Compound  Symmetry  Method  Remark  Relative energy vs. the P3m1 polymorph [meV/atom]
Mg2STe  R3m  PBEsol  -  7.83
ZrSSe  P21/m  PBEsol  doubtful: it includes the strain energy of another functional's geometry  1.52